Simulation summary

amorphous In-Zn-O with In:Zn = 2:1, In atom (bonded to 6 O and 1 H; to 6 O without the defect; 2.11 Å from the defect) at interstitial H (charge -1; as H on metal; nearest metals In at 1.7 Å, Zn at 1.8 Å, In at 2.1 Å, In at 3.3 Å and In at 3.4 Å) by HSE06 on r²SCAN geometries (remark: such values missed their lab check, which had only other elements; a learned potential made the glass; usually not the lowest form at this charge) -> C_Q(¹¹⁵In) -217 MHz
amorphous In-Ga-O with In:Ga = 2:1, In atom (bonded to 6 O; 3.17 Å from the defect) at an O vacancy (charge +2; the missing O was bonded to 3 In and 1 Ga; nearest metals In at 2.3 Å, Ga at 2.4 Å, In at 2.5 Å, In at 3.2 Å and Ga at 3.5 Å) by HSE06 on r²SCAN geometries (remark: such values missed their lab check, which had only other elements; a learned potential made the glass) -> C_Q(¹¹⁵In) 338 MHz
amorphous In-Zn-O with In:Zn = 5:1, In atom (with a share of the trapped electrons; neighbours O at 2.14, 2.21, 2.22 and 2.32 Å; nearest metal In at 2.85 Å; 2.85 Å from the defect) at interstitial H (charge -1; as a hydroxyl; nearest metals Zn at 2.5 Å, In at 2.6 Å, In at 2.9 Å, In at 2.9 Å and In at 3.0 Å) by HSE06 on r²SCAN geometries (remark: such values missed their lab check, which had only other elements; a learned potential made the glass; it may ionize in a larger cell; metals trap two of the electrons, and in HSE06 such forms are almost never as stable as charge +1) -> C_Q(¹¹⁵In) -215 MHz, electric-field-gradient (EFG) asymmetry η 0.55
amorphous oxide with a metal composition of In:Ga:Zn = 3:1:1, In atom (bonded to 5 O; 3.14 Å from the defect) at an O vacancy holding one H (charge +1; as H on metal; the missing O was bonded to 2 In, 1 Ga and 1 Zn; nearest metals Ga at 1.8 Å, Zn at 2.3 Å, In at 2.6 Å, In at 2.9 Å and In at 3.1 Å) by r2SCAN (remark: such values missed their lab check, which had only other elements; a learned potential made the glass) -> C_Q(¹¹⁵In) 327 MHz, electric-field-gradient (EFG) asymmetry η 0.45